Compound	Symmetry	System	Theory	Remark	Result
CrRh2	-	(10-10) slab, thickness ≈ 12 Å	r2SCAN	doubtful	average DOS within approximately ±0.2 eV of the Fermi level 1.044 states/eV per atom; spin polarization near the Fermi level 49.02 %; maximum site-projected spin moment 3.423 Bohr magnetons
CaCuAs	I41md	-	r2SCAN	-	average DOS within approximately ±0.2 eV of the Fermi level 0.240 states/eV per atom
Sc5Sb4S	I4/mmm	-	optB88-vdW	-	average DOS within approximately ±0.2 eV of the Fermi level 0.289 states/eV per atom
Zr5CN4	Immm	(010) surface, film 4.6 angstroms in thickness	r2SCAN+D3(BJ)-ATM	doubtful	average DOS within approximately ±0.2 eV of the Fermi level 0.534 states/eV per atom
TiTaZnC	R3m	-	HISS+SOC	-	average DOS within approximately ±0.2 eV of the Fermi level 0.397 states/eV per atom; average band velocity magnitude at EF 4.316 10⁵ m/s
CrPt5	P4/mmm	-	PBEsol	-	average DOS within approximately ±0.2 eV of the Fermi level 1.239 states/eV per atom; spin polarization near the Fermi level 4.36 %; maximum site-projected spin moment 0.382 Bohr magnetons
Zr3Co2Cu3	P-62m	(10-10) surface, 17.0 Å film	LDA	-	average DOS within approximately ±0.2 eV of the Fermi level 0.900 states/eV per atom
W2Co3Ni3	R32	-	HISS	-	average DOS within approximately ±0.2 eV of the Fermi level 0.302 states/eV per atom
Zr2TiNbN4	P-6m2	(11-20) surface, 7.6 Å film	r2SCAN	-	average DOS within approximately ±0.2 eV of the Fermi level 0.459 states/eV per atom
Mn2FeSn	F-43m	(110) surface, film 6.3 angstroms in thickness	r2SCAN+rVV10	-	average DOS within approximately ±0.2 eV of the Fermi level 0.535 states/eV per atom; spin polarization near the Fermi level -17.02 %; maximum site-projected spin moment 4.060 Bohr magnetons
Sc3As2	Pnma	(010) surface, film 5.8 angstroms in thickness	r2SCAN+D3(BJ)	-	average DOS within approximately ±0.2 eV of the Fermi level 1.062 states/eV per atom
SrCd2Ge2	I4/mmm	(100) surface, 6.7 Å film	r2SCAN	-	average DOS within approximately ±0.2 eV of the Fermi level 0.409 states/eV per atom
BaLaPd2Ga2	-	(11-20) slab, approx. thickness 9 Å, Pb instead of the outermost Ga	GAM	-	average DOS within approximately ±0.2 eV of the Fermi level 0.854 states/eV per atom
RhBi4	P4/nbm	(110) surface, 19.9 Å film	r2SCAN+SOC	doubtful	average DOS within approximately ±0.2 eV of the Fermi level 0.508 states/eV per atom
MoPt2Ag	P4/mmm	-	HSE06	-	average DOS within approximately ±0.2 eV of the Fermi level 0.392 states/eV per atom; average band velocity magnitude at EF 6.840 10⁵ m/s
Mn6FeCo5	Immm	(001) surface, film 11.9 angstroms in thickness	PBEsol	-	average DOS within approximately ±0.2 eV of the Fermi level 1.075 states/eV per atom; spin polarization near the Fermi level 43.44 %; maximum site-projected spin moment 3.121 Bohr magnetons
α-Po	-	(311) surface, film 6.0 angstroms in thickness	PBEsol	-	average DOS within approximately ±0.2 eV of the Fermi level 0.301 states/eV per atom
TbNi2Ge2	I4/mmm	(100) surface, film 4.0 angstroms in thickness	HSE03	-	average DOS within approximately ±0.2 eV of the Fermi level 0.516 states/eV per atom; spin polarization near the Fermi level -6.47 %; maximum site-projected spin moment 6.033 Bohr magnetons
UPTe	I4/mmm	(100) surface, 4.0 Å film	r2SCAN	-	average DOS within approximately ±0.2 eV of the Fermi level 0.675 states/eV per atom; spin polarization near the Fermi level 87.63 %; maximum site-projected spin moment 2.448 Bohr magnetons
Mg4Rh3Cu	I4/mmm	(100) surface, film 10.9 angstroms in thickness	r2SCAN	-	average DOS within approximately ±0.2 eV of the Fermi level 0.337 states/eV per atom
Ni5As2	Ibam	(010) surface, film 11.2 angstroms in thickness	PBEsol	-	average DOS within approximately ±0.2 eV of the Fermi level 0.680 states/eV per atom
Mg5In	Amm2	(100) surface, 4.8 Å film	HSE03	doubtful	average DOS within approximately ±0.2 eV of the Fermi level 0.594 states/eV per atom
Fe2Al	I4/mmm	(100) surface, film 4.3 angstroms in thickness	PBEsol	-	average DOS within approximately ±0.2 eV of the Fermi level 1.232 states/eV per atom; spin polarization near the Fermi level -61.29 %; maximum site-projected spin moment 2.703 Bohr magnetons
HfTaCN	P3m1	(11-20) surface, 6.2 Å film	r2SCAN	-	average DOS within approximately ±0.2 eV of the Fermi level 0.495 states/eV per atom
CaPtAl	-	(100) film, about 7 Å thick, with Ga for the outermost Al	HSE06	-	average DOS within approximately ±0.2 eV of the Fermi level 0.326 states/eV per atom
CaPd2PAs	I4mm	(100) surface, film 8.4 angstroms in thickness	r2SCAN	-	average DOS within approximately ±0.2 eV of the Fermi level 0.370 states/eV per atom
Y2RhSn	P2_1/m	-	TM	-	average DOS within approximately ±0.2 eV of the Fermi level 0.504 states/eV per atom
Au3Ag2In	Pmmn	(100) surface, film 7.2 angstroms in thickness	r2SCAN+SOC	doubtful	average DOS within approximately ±0.2 eV of the Fermi level 0.305 states/eV per atom
Y5Ru4Ga	P4/mmm	(101) surface, 13.3 Å film	LDA	doubtful	average DOS within approximately ±0.2 eV of the Fermi level 0.707 states/eV per atom
Sc3Rh2Al	P4/mmm	(110) surface, film 9.1 angstroms in thickness	SG4	doubtful	average DOS within approximately ±0.2 eV of the Fermi level 0.717 states/eV per atom
Pt8Al	I4/mmm	(100) surface, film 12.4 angstroms in thickness	HSE06	-	average DOS within approximately ±0.2 eV of the Fermi level 0.689 states/eV per atom
MgLaRu	P-62m	(10-10) surface, 6.3 Å film	MGGAC	-	average DOS within approximately ±0.2 eV of the Fermi level 0.600 states/eV per atom